Task: estimate the vdW-DF3-opt1 result for ZrGe2S5Te [Cm, No. 8].
Answer: mixing energy relative to Ge3S5Te and Zr3S5Te in the P31m structure 53.22 meV atom⁻¹